{"formula": "InTl7Te4", "sg": "P3m1", "xc": "PET-OMAD-S (machine-learned potential)", "vt (polycrystal) [km/s]": 1.112, "Debye temperature (elastic) [K]": 115.2}
{"formula": "Al3CuLiNiZr3", "sg": "P-62c", "xc": "MACE-MPA-0 (machine-learned potential)", "vt (polycrystal) [km/s]": 3.058, "Debye temperature (elastic) [K]": 399.1}
{"formula": "IrKTeSe", "sg": "C2/m", "xc": "MACE-MPA-0 (machine-learned potential)", "vt (polycrystal) [km/s]": 1.806, "Debye temperature (elastic) [K]": 202.6}
{"formula": "Al10AuCuNi4", "sg": "C2", "xc": "PET-OMat-S (machine-learned potential)", "vt (polycrystal) [km/s]": 2.991, "Debye temperature (elastic) [K]": 414.5}
{"formula": "Zn2HgMgS4", "sg": "Cm", "xc": "PBEsol", "vt (polycrystal) [km/s]": 2.222, "Debye temperature (elastic) [K]": 267.5}
{"formula": "C8N4H24BrCl", "sg": "P21", "xc": "PBEsol", "vt (polycrystal) [km/s]": 1.885, "Debye temperature (elastic) [K]": 302.6}
{"formula": "In2ZnSeS3", "sg": "Cm", "xc": "PET-OMat-S (machine-learned potential)", "vt (polycrystal) [km/s]": 2.157, "Debye temperature (elastic) [K]": 242.5}
{"formula": "Zn2HgCdMg2Te6", "sg": "C2", "xc": "PET-OMat-S (machine-learned potential)", "vt (polycrystal) [km/s]": 1.701, "Debye temperature (elastic) [K]": 176.0}
{"formula": "Pd6AgAlGa", "sg": "Fmm2", "xc": "MACE-MPA-0 (machine-learned potential)", "vt (polycrystal) [km/s]": 2.041, "Debye temperature (elastic) [K]": 275.4}
{"formula": "Ag2Ba8AsP", "sg": "C2/m", "xc": "PET-MAD-S 1.6 (machine-learned potential)", "vt (polycrystal) [km/s]": 1.501, "Debye temperature (elastic) [K]": 134.5}
{"formula": "Mn2VZrHf2Si4", "sg": "Cm", "xc": "PET-OMat-S (machine-learned potential)", "vt (polycrystal) [km/s]": 3.373, "Debye temperature (elastic) [K]": 449.3}
{"formula": "BiGa2Ni4ZrHf3Sb", "sg": "C2", "xc": "PET-OMat-S (machine-learned potential)", "vt (polycrystal) [km/s]": 2.676, "Debye temperature (elastic) [K]": 335.6}
{"formula": "Sn2Si7C3", "sg": "Cm", "xc": "PET-OMat-S (machine-learned potential)", "vt (polycrystal) [km/s]": 2.785, "Debye temperature (elastic) [K]": 365.1}
{"formula": "La3YSc4Pt8", "sg": "I4/mmm", "xc": "PET-MAD-S 1.6 (machine-learned potential)", "vt (polycrystal) [km/s]": 1.564, "Debye temperature (elastic) [K]": 192.3}
{"formula": "Cd4Ac4As3PO4", "sg": "I4mm", "xc": "SevenNet-0 (machine-learned potential)", "vt (polycrystal) [km/s]": 1.935, "Debye temperature (elastic) [K]": 229.8}
{"formula": "Ag3Y3Cd5Mg", "sg": "Imm2", "xc": "r2SCAN", "vt (polycrystal) [km/s]": 1.809, "Debye temperature (elastic) [K]": 217.0}
{"formula": "Cu10AuAg5", "sg": "Immm", "xc": "EAM (force field)", "vt (polycrystal) [km/s]": 1.422, "Debye temperature (elastic) [K]": 198.3}
{"formula": "BaAgBiTe3", "sg": "P21/m", "xc": "PBEsol", "vt (polycrystal) [km/s]": 1.583, "Debye temperature (elastic) [K]": 163.1}
{"formula": "NbTa7N8", "sg": "P-6m2", "xc": "PET-OMat-S (machine-learned potential)", "vt (polycrystal) [km/s]": 3.549, "Debye temperature (elastic) [K]": 533.0}
{"formula": "MgAsP", "sg": "Pna21", "xc": "PBEsol", "vt (polycrystal) [km/s]": 2.535, "Debye temperature (elastic) [K]": 289.8}
{"formula": "AlCo2Ti", "sg": "Imm2", "xc": "PBEsol", "vt (polycrystal) [km/s]": 2.636, "Debye temperature (elastic) [K]": 386.5}
{"formula": "Sn2Ag2Si3GeTe8", "sg": "C2/m", "xc": "SevenNet-l3i5 (machine-learned potential)", "vt (polycrystal) [km/s]": 1.919, "Debye temperature (elastic) [K]": 211.8}
{"formula": "AuCu5Pt4Ba2", "sg": "Cmmm", "xc": "r2SCAN", "vt (polycrystal) [km/s]": 1.883, "Debye temperature (elastic) [K]": 238.3}
{"formula": "Ti2V6C4AsP3", "sg": "Cm", "xc": "PET-OMat-S (machine-learned potential)", "vt (polycrystal) [km/s]": 4.719, "Debye temperature (elastic) [K]": 686.7}
{"formula": "Cu2PtNiAl4", "sg": "P4/mmm", "xc": "PBEsol", "vt (polycrystal) [km/s]": 2.691, "Debye temperature (elastic) [K]": 383.6}
{"formula": "W2SrBaO8", "sg": "I-4", "xc": "r2SCAN", "vt (polycrystal) [km/s]": 2.186, "Debye temperature (elastic) [K]": 289.9}
{"formula": "Al2Rh3Fe", "sg": "P4/mmm", "xc": "PBEsol", "vt (polycrystal) [km/s]": 3.383, "Debye temperature (elastic) [K]": 477.5}
{"formula": "CuAgLiPS4", "sg": "Aem2", "xc": "PET-OMat-S+D3(BJ) (machine-learned potential)", "vt (polycrystal) [km/s]": 2.090, "Debye temperature (elastic) [K]": 264.1}
{"formula": "Al2Zr5HfN2", "sg": "Amm2", "xc": "PET-OMAD-S (machine-learned potential)", "vt (polycrystal) [km/s]": 3.301, "Debye temperature (elastic) [K]": 424.6}
{"formula": "Hg4Se3S", "sg": "Cm", "xc": "r2SCAN", "vt (polycrystal) [km/s]": 1.312, "Debye temperature (elastic) [K]": 144.1}
{"formula": "WMoZrO8", "sg": "Cc", "xc": "PET-MAD-S 1.6 (machine-learned potential)", "vt (polycrystal) [km/s]": 2.723, "Debye temperature (elastic) [K]": 385.6}
{"formula": "GaAlLa2", "sg": "Cmcm", "xc": "HSE12s", "vt (polycrystal) [km/s]": 2.518, "Debye temperature (elastic) [K]": 279.7}